First-principles data

Crystal; Space group; Case; Theory; Remark; Surface energy per unit area [J/m²]; observed
CoNiSi2(100) surface; P21, No. 4; slab thickness = 4.4 Å; DFT (PBE); doubtful: it includes the strain energy of another functional's geometry; 1.27; -
cubic scandium nitride(001) surface; -; slab thickness = 6.8 Å; r2SCAN meta-GGA; -; 1.38; -
AlCoCuTi(110) surface; Pmm2, No. 25; slab thickness = 4.4 Å; SevenNet-l3i5 (machine-learned potential); -; 1.49; -
CoRu(110) surface; P4/mmm, No. 123; slab thickness = 7.2 Å; r2SCAN+rVV10; doubtful: it includes the strain energy of another functional's geometry; 3.06; -
HfVN2; Pmmn; (001) surface, 15.3 Å film; r2SCAN meta-GGA; -; 2.56; -
CoNiW2(110) surface; Pmmm, No. 47; slab thickness = 8.6 Å; DFT (PBE); doubtful: it includes the strain energy of another functional's geometry; 2.62; -
rock-salt HfN; Fm-3m; (001) surface, 11.2 Å film; DFT (PBEsol); -; 1.67; -
Ba2LaO6Ta(010) surface; C2/m, No. 12; slab thickness = 6.1 Å; PW91; doubtful: it includes the strain energy of another functional's geometry; 0.98; -
B2 MnNi(110) surface; Pm-3m, No. 221; slab thickness = 12.2 Å; revPBE; doubtful: it includes the strain energy of another functional's geometry; 1.79; -
BaTl2; P63/mmc; (10-11) surface, 8.0 Å film; vdW-DF-C09; -; 0.82; -
ordered W0.5Mo0.5(100) surface; C2/m, No. 12; slab thickness = 4.4 Å; DFT (PBEsol); -; 3.22; -
Rh2O3(II)-type indium oxide(010) surface; -; slab thickness = 5.5 Å; MACE-MPA-0 (machine-learned potential); -; 1.21; -
ordered GaP0.2As0.8(11-20) surface; R3m, No. 160; slab thickness = 6.0 Å; DFT (PBEsol); -; 0.75; -
hcp palladium(10-10) surface; -; slab thickness = 9.4 Å; r2SCAN meta-GGA; -; 1.49; Pd (fcc, Fm-3m): mean surface energy = 2.1 J/m²
ordered Na1.5Li1.5Sb(11-20) surface; P3m1, No. 156; slab thickness = 7.6 Å; PBE+D3; doubtful: it includes the strain energy of another functional's geometry; 0.50; -
bismuth phosphate (BiPO4); Cmcm, No. 63; (100)-oriented surface, slab thickness = 10.5 Å; DFT (PBEsol); -; 0.44; -
FeB2; Pnma; (100) surface, 7.2 Å film; r2SCAN meta-GGA; -; 2.82; -
Fe2CoPd; P4/mmm; (110) surface, 5.7 Å film; DFT (PBEsol); -; 2.33; -
AuMn2NiSb2(11-20) surface; R3m, No. 160; slab thickness = 6.4 Å; DFT (PBEsol); -; 1.07; -
magnesium metasilicate (MgSiO3); C2/m, No. 12; (100)-oriented surface, slab thickness = 18.5 Å; rigid-ion Morse (force field); -; 0.89; -
WGeSi; I4mm; (100) surface, 6.6 Å film; DFT (PBE); -; 2.26; -
Co2MnP2W(100) surface; Pmn21, No. 31; slab thickness = 5.3 Å; SevenNet-l3i5 (machine-learned potential); -; 1.96; -
O6SnSr2Ti(100) surface; I4/m, No. 87; slab thickness = 5.6 Å; DFT (PBEsol); -; 0.97; -
Ca2F6Sr(10-10) surface; P-3m1, No. 164; slab thickness = 13.6 Å; PW91; doubtful: it includes the strain energy of another functional's geometry; 0.84; -
ordered Zr0.5Ti0.5N(100) surface; Pmmn, No. 59; slab thickness = 9.3 Å; DFT (PBE); -; 2.34; -
AgAlSSe; Cc; (010) surface, 4.1 Å film; DFT (PBE); -; 0.29; -
δ′-Al3Li(111) surface; Pm-3m, No. 221; slab thickness = 16.3 Å; PET-MAD-S 1.6 (machine-learned potential); -; 0.84; -
BaIPZr(11-20) surface; R3m, No. 160; slab thickness = 8.1 Å; DFT (PBE); doubtful: it includes the strain energy of another functional's geometry; 0.40; -
tantalum dioxide (TaO2); I41/amd, No. 141; (110)-oriented surface, slab thickness = 4.3 Å; DFT (PBEsol); -; 2.33; -
CuTi(110) surface; P4/mmm, No. 123; slab thickness = 5.6 Å; DFT (PBEsol); doubtful: it includes the strain energy of another functional's geometry; 1.93; -
AlInPSb(11-20) surface; P3m1, No. 156; slab thickness = 8.5 Å; DFT (PBE); -; 0.22; -
cubic tantalum carbide(001) surface; -; slab thickness = 4.5 Å; DFT (PBEsol); doubtful: it includes the strain energy of another functional's geometry; 2.01; TaC (phase not stated): mean surface energy = 1.29 J/m² (1373 K)